When BeCu2GeS4 (I-4) (-0.5% biaxial strain in the (001) plane) is calculated with HSE06, the computed bandgap is 2.43 eV.